With PBEsol, we obtain for F diffusion along the Σ11 (113)[1-10] symmetric tilt grain boundary in bcc W (remark: the same calculation in r2SCAN missed its lab check) a segregation energy referenced to the solute's lowest-energy site in bulk W (negative values favor segregation) of -3.31 eV.